First-principles data

[r2SCAN] La3SiN4 (I4/mcm, #140): shear modulus = 67 GPa, tensile modulus = 173 GPa
[r2SCAN] Li2Ba3H4OCl2 (I4/mmm): shear modulus = 25 GPa, tensile modulus = 62 GPa
[r2SCAN] Rh2ZnGa (Fm-3m): shear modulus = 96 GPa, tensile modulus = 250 GPa
[r2SCAN] SnSiO3 (R-3, #148): shear modulus = 33 GPa, tensile modulus = 78 GPa
[r2SCAN] Hf6Pd2CuAl3 (R-3m): shear modulus = 49 GPa, tensile modulus = 132 GPa
[r2SCAN+rVV10] In3Bi2S7 (Cmc2_1, #36): shear modulus = 16 GPa, tensile modulus = 44 GPa
[r2SCAN+U] CuLiO2 (P2_1/c, #14): shear modulus = 57 GPa, tensile modulus = 141 GPa
[r2SCAN] Ir4Pb3O14 (R-3m, #166): shear modulus = 96 GPa, tensile modulus = 241 GPa
[r2SCAN] Ru6Ta6AsTe23 (Cm, #8): shear modulus = 16 GPa, tensile modulus = 41 GPa
[r2SCAN] Y4Ba3O9 (R3, #146): shear modulus = 50 GPa, tensile modulus = 129 GPa
[r2SCAN+rVV10] Ba40NbGeBi14O16 (I4/mmm, #139): shear modulus = 15 GPa, tensile modulus = 41 GPa
[r2SCAN] Ni20CsN4 (Cmmm, #65): shear modulus = 30 GPa, tensile modulus = 78 GPa
[r2SCAN] Ni3Ga3Ge2 (R-3m): shear modulus = 61 GPa, tensile modulus = 159 GPa
[r2SCAN] ordered Zr2Si2AsSe0.5S0.5 (P4/nmm, #129): shear modulus = 81 GPa, tensile modulus = 196 GPa
[r2SCAN] Co2Fe3B3 (I-42m, #121): shear modulus = 116 GPa, tensile modulus = 297 GPa
[r2SCAN] CoNi7OSe15 (P1, #1): shear modulus = 48 GPa, tensile modulus = 120 GPa